DFT results

| Crystal | System | Functional | Remark | Gibbs energy barrier at 80 °C (largest rise from the reactants or any minimum reached first) [kJ/mol] | Log10 of the Eyring rate per bond in s⁻¹ (80 °C, 1 mol/L of preassociated etchant) |
|---|---|---|---|---|---|
| the aqueous oxidation of the Si-Ge bond of SiH2(OH)-GeH3 (a cluster model of SiGe) by H2O2 with HF | 3 further explicit waters, etchant at 1 mol/L, its parts already together, multistep oxidation | ωB97M-V/SMD//B3LYP-D4 | this method missed its lab check; the change with temperature is unreliable; ωB97M-V's barriers for Ge and SiGe are far above those from measured etch rates | 98.9 | -1.8 |